Computed values

1. Pd$_5$Ag$_4$Zn(110) surface in P4/mmm, slab thickness = 4.0 Å: rev-vdW-DF2 workfunction 5.1 eV
2. Fe$_3$Co$_4$, film, in (001) orientation,, film thickness ~10 Å, {100}-oriented with respect to the parent cubic axes: vdW-DF-cx+SOC workfunction 4.2 eV
3. U$_2$Ni$_2$In(100) surface in P4/mbm, slab thickness = 7.4 Å: LDA workfunction 3.5 eV
4. Ag$_2$Cu$_3$, film, in (101) orientation,, thickness of about 8 Å, with substitution of the outermost Ag by Ti: r²SCAN (remark: doubtful) workfunction 4.1 eV
5. EuAu$_2$Ge$_2$(100) surface in I4/mmm, slab thickness = 4.4 Å: r²SCAN workfunction 4.2 eV
6. VMoN(100) surface in P4/nmm, slab thickness = 4.3 Å: vdW-DF2 workfunction 4.5 eV
7. HfZrV$_2$Se$_8$ in C2/m, atomically thin sheet, thickness of 2 layers: rVV10 workfunction 5.6 eV
8. Co$_8$Au(001) surface in I4/mmm, slab thickness = 5.3 Å: r²SCAN workfunction 4.5 eV
9. iridium dinitride(010) surface in P2$_1$/c, slab thickness = 7.3 Å: LDA workfunction 5.4 eV
10. Nb$_2$VAu$_2$(001) surface in I4/mmm, slab thickness = 7.6 Å: mBEEF workfunction 4.9 eV
11. V$_2$Mn$_3$Al(101) surface in P4/mmm, slab thickness = 8.2 Å: r²SCAN (remark: doubtful) workfunction 3.4 eV
12. Ga$_8$Te$_3$Se$_5$, As-on-Se substitution (site 1 of 5) in a sheet, 20% As substitution: HSE06 (remark: doubtful) workfunction 5.7 eV
13. RhCo in C2/m, (001) surface, 4.3 Å film: r²SCAN workfunction 4.7 eV
14. CuZn$_8$(110) surface in I4/mmm, slab thickness = 11.4 Å: r²SCAN workfunction 4.4 eV
15. YSc$_2$Al$_6$(10$\bar{1}$0) surface in P6/mmm, slab thickness = 20.1 Å: LDA workfunction 4.5 eV
16. Hf$_2$Ti$_3$Ge$_4$(010) surface in P2$_1$/c, slab thickness = 13.7 Å: HSE06 workfunction 3.4 eV
17. MgRu$_2$Sn$_2$(100) surface in P4/mbm, slab thickness = 3.7 Å: TM workfunction 4.4 eV
18. Ca$_2$AgCu$_2$(100) surface in C2/c, slab thickness = 14.2 Å: HISS workfunction 2.7 eV
19. Nb6Mo5Co in Immm, (001) surface, 6.7 Å film: r²SCAN workfunction 4.8 eV
20. Sr$_2$Pd$_2$Ga(100) surface in Fdd2, slab thickness = 7.6 Å: SG4 workfunction 2.8 eV
21. NbGeAs(100) surface in P4/nmm, slab thickness = 10.7 Å: r²SCAN workfunction 4.4 eV
22. ZrTi2Nb2N5 in I4mm, (110) surface, 8.7 Å film: r2SCAN+D3(BJ) workfunction 2.5 eV
23. YMn2Si2 in I4/mmm, (100) surface, 3.8 Å film: HSE06 (remark: doubtful) workfunction 3.9 eV
24. Ag2Cu3Al8 in Cmmm, (110) surface, 13.7 Å film: PBEsol workfunction 4.3 eV